At the r2SCAN meta-GGA level, ordered Cs$_2$PdTe$_{0.5}$Se$_{1.5}$ [Pm, No. 6] shows a volume per atom of 34.3 Å^3/atom.